Simulation summary

formula, symmetry, system, theory, result
HgYAuGa, F-43m, on the lattice of MgYAuGa, hybrid DFT (HSE06), lowest optical phonon frequency at Γ (imaginary shown as negative) 84.12 cm-1
Cd4SSe2Te, "P-4m2, #115", at 6 GPa, PET-OMAD-S (machine-learned potential), atomic volume 26.0 Å^3/atom
HfZrV10, "C2/m, #12", -, hybrid DFT (HSE06), D(E) averaged from about 0.4 eV below to about 0.4 eV above E_F 1.202 states/eV per atom
potassium calcium bromide, "Cmcm, #63", -0.75% (001) biaxial strain, DFT (r2SCAN), strain energy 0.450 meV per atom; average in-plane stress (tensile positive) -0.301 GPa
TlHfS2Cl, "P21/m, #11", "ε_[010] = -3%, uniaxial", evGW@r²SCAN, "calculated direct gap E_g,dir 2.923 eV"
Mn2CrSn, F-43m, -, HSE03, magnetization M 3.28 μB per atom
Zr4GaN3, "Pm-3m, #221", -, DFT (PBEsol), K_0 199 GPa
Ag2InGa, P4/mmm, -, DFT-LDA, atomic volume 17.8 Å^3/atom
Na4H2O2BrCl, Pm, -2% uniaxial strain along [010], DFT (r2SCAN), strain energy 1.272 meV per atom; uniaxial tensile stress (negative in compression) -1.294 GPa
InB3As4, "R3m, #160", at 10 GPa, SCAN+rVV10, D(E) averaged from about 0.2 eV below to about 0.2 eV above E_F 0.180 states/eV per atom
Zr4C3O, "Pm-3m, #221", -, hybrid DFT (HSE06), K_0 242 GPa
CsLiHgS2, "I-4m2, #119", using the CsLiHgSe2 cell parameters, DD-r²SCANH, "calculated direct gap E_g,dir 2.473 eV"